CCSD(T)//ωB97X-D3(BJ) predicts that the reaction GeH2(PH3)(g) + e⁻ → GeH2⁻(g) + PH3⁺(g) + e⁻ (remark: not checked against measurements) has a thermodynamic threshold (T = 0 K) of 9.54 eV.
PBE0-D3(BJ)//ωB97X-D3(BJ) gives the gas-phase dissociative ionization e⁻ + CuH(acac) → CuH + acac⁺ (rearranged) + 2 e⁻ (acac: acetylacetonato) (remark: not checked against measurements) a thermodynamic threshold (T = 0 K) of 10.99 eV.
B2GP-PLYP-D3(BJ)//ωB97X-D3(BJ) predicts that the gas-phase dissociative ionization e⁻ + SiBrI2 → SiBrI + I⁺ + 2 e⁻ (remark: not checked against measurements) has a thermodynamic threshold (T = 0 K) of 11.84 eV.
CCSD(T)//ωB97X-D3(BJ) gives the gas-phase dissociative ionization e⁻ + AlMe(NH2)2 → AlMe(NH2) + NH2⁺ + 2 e⁻ (remark: not checked against measurements) a thermodynamic threshold (T = 0 K) of 15.76 eV.
CCSD(T)//ωB97X-D3(BJ) gives the gas-phase electron-impact dissociative ionization Si(GeH3)Cl3 + e⁻ → GeH3⁺ + SiCl3 + 2e⁻ (remark: not checked against measurements) a thermodynamic threshold (T = 0 K) of 11.17 eV.
r²SCAN-D4//ωB97X-D3(BJ) predicts that the gas-phase dissociative ionization e⁻ + PH(tBu) → PH + tBu⁺ + 2 e⁻ (remark: not checked against measurements) has a thermodynamic threshold (T = 0 K) of 9.12 eV.
B2GP-PLYP-D3(BJ)//ωB97X-D3(BJ) predicts that the gas-phase ion-pair formation e⁻ + RhCp(PF3) → Rh(PF3)⁺ + Cp⁻ + e⁻ (remark: not checked against measurements; a ground state's spin is unsure) has a thermodynamic threshold (T = 0 K) of 9.25 eV.
CCSD(T)//ωB97X-D3(BJ) gives the gas-phase ion-pair formation e⁻ + SiMeI2 → SiI2⁻ + CH3⁺ + e⁻ (remark: not checked against measurements) a thermodynamic threshold (T = 0 K) of 10.11 eV.
ωB97M-V//ωB97X-D3(BJ) gives the gas-phase dissociative electron attachment e⁻ + Hf(iPr)Cl3 → HfCl3⁻ + iPr (remark: not checked against measurements) a thermodynamic threshold (T = 0 K) of 1.70 eV.
PBE0-D3(BJ)//ωB97X-D3(BJ) predicts that the gas-phase ion-pair formation e⁻ + ScHEt2 → ScEt2⁺ (rearranged) + H⁻ + e⁻ (remark: not checked against measurements) has a thermodynamic threshold (T = 0 K) of 7.76 eV.
r²SCAN-D4//ωB97X-D3(BJ) gives the gas-phase dissociative electron attachment e⁻ + SnCl3Br → SnCl2Br + Cl⁻ (remark: not checked against measurements) a thermodynamic threshold (T = 0 K) of -0.14 eV.
CCSD(T)//ωB97X-D3(BJ) gives the gas-phase dissociative electron attachment e⁻ + Zr(NMe2)(OH)2 → Zr(NMe2)(OH)⁻ + OH (remark: not checked against measurements) a thermodynamic threshold (T = 0 K) of 5.19 eV.